First-principles data

[r2SCAN+rVV10] Hg8Cd7WTe8S8 (P1): bulk modulus = 30 GPa
[r2SCAN+rVV10] Ba1 Ge1 Hg1 Te4 (Ama2): net moment = 0.00 μB per atom
[r2SCAN+rVV10] In12 La2 Pt7 (P6̄): net moment = 0.00 μB per atom
[r2SCAN+rVV10] Y4GeS3 (R-3m), (01-18) surface: surface energy = 0.87 J/m²
[RPBE] (103) Co2 Fe1 surface (P4/mmm): surface energy = 2.04 J/m²
[r²SCAN] Ga3 Mn1 Ni4 (R3̄m): bulk modulus = 170 GPa
[r²SCAN] Al28 B1 C21 (R3): energy of formation = -0.15 eV per atom
[r²SCAN] Cu5Au6 (Immm), (123) surface: work function = 4.93 eV
[OFR2] Co4GaGe3 (R3): calculated band gap = 0.00 eV
[r²SCAN] VMo5 (Cmmm), dilute Cu solute: heat of solution of Cu = 1.32 eV, heat of solution of Cu at saturation = 1.32 eV, change of volume by one atom of Cu = -0.9 Å³, excess of the heat at saturation over that from the element = 0.00 eV
[r2SCAN+rVV10] NaSr8Mn15Sb16 (Cm): density = 5.18 g/cm³, energy above competing phases = 16 meV/atom, cohesive energy = 3.49 eV/atom, states at Fermi level = 0.15 per eV per atom
[the study of adsorption in BEEF-vdW (on RPBE's structures)] (010) B6 Ta3 Ti2 surface (Cmmm): spread of the adsorption energy of O over BEEF-vdW's ensemble = 0.21 eV